DFT results

Task: estimate the r2SCAN+rVV10 result for a surface O atom (bonded to Si, and to Si of the adsorbate; 0.1 Å above the adsorbate-free surface's top heavy atom) beside the adsorbed product of the step O-H* + Si2H6 → O-SiH3* + SiH4 on (101)-oriented α-cristobalite SiO<sub>2</sub> with a single-silanol surface concentration of 4.9 × 10¹⁴ cm⁻² (coverage 0.61 per nm²) (remark: the product may have lower forms).
Answer: r(O-Si) 1.60 Å and distance from surface O to the bonded Si atom of the adsorbate 1.63 Å